First-principles data

* CdNiF4, (010) film, about 10 Å thick ({110} on the underlying tetragonal axes), with Br for the outermost F: GGA-PBEsol density of states N(E) averaged over approximately EF ± 0.2 eV 0.136 states/eV per atom, spin polarisation in the vicinity of the Fermi level -39.50 %, largest atomic spin magnetic moment 1.650 μ_B
* Rh3In [Pmmn], (100) surface, 6.8 Å film: LDA density of states N(E) averaged over approximately EF ± 0.2 eV 1.366 states/eV per atom
* HfRu₂Ge(110) slab [Fm3̄m], thickness t = 4.4 Å: HSE density of states N(E) averaged over approximately EF ± 0.2 eV 0.406 states/eV per atom
* PdZn₃(100) slab [I4/mmm], thickness t = 7.4 Å: LDA density of states N(E) averaged over approximately EF ± 0.2 eV 0.292 states/eV per atom
* Zr₂CoGe(110) slab [P2₁/m], thickness t = 9.0 Å: HSE density of states N(E) averaged over approximately EF ± 0.2 eV 0.509 states/eV per atom
* VZnGa₂(100) slab [I4̄m2], thickness t = 7.3 Å: r²SCAN (remark: doubtful: the cells may differ in a second way, such as a distortion that only some of them made, so their differences needn't come from the stated change) density of states N(E) averaged over approximately EF ± 0.2 eV 0.736 states/eV per atom
* VTi₃C₃N(112̄0) slab [R3m], thickness t = 4.5 Å: HSE density of states N(E) averaged over approximately EF ± 0.2 eV 0.249 states/eV per atom
* potassium trifluoroargentate(II) [Pnma], (001) facet, thickness t = 12.0 Å: HSE density of states N(E) averaged over approximately EF ± 0.2 eV 0.181 states/eV per atom
* RhPdZnGa [P4mm]: r²SCAN density of states N(E) averaged over approximately EF ± 0.2 eV 0.311 states/eV per atom, mean magnitude of the group velocity on the Fermi surface 6.138 10⁵ m/s
* LaIrAl(010) slab [Pnma], thickness t = 8.5 Å: r²SCAN density of states N(E) averaged over approximately EF ± 0.2 eV 0.572 states/eV per atom
* Au₅Cu(110) slab [P4/mmm], thickness t = 8.1 Å: r²SCAN density of states N(E) averaged over approximately EF ± 0.2 eV 0.309 states/eV per atom
* ZrSnSe₄ [Pmn2₁], atomically thin sheet, thickness of 2 layers: r2SCAN+D3(BJ) density of states N(E) averaged over approximately EF ± 0.2 eV 0.167 states/eV per atom